Computed values

## Nb4GaC2 [#166], neutral missing Nb atom (VNb) (site 2 of 2), calculated in a cell of 28 atoms
hybrid DFT (HSE06) results
density of electronic states g(E) within roughly 0.4 eV on either side of the Fermi level: 0.313 states/eV per atom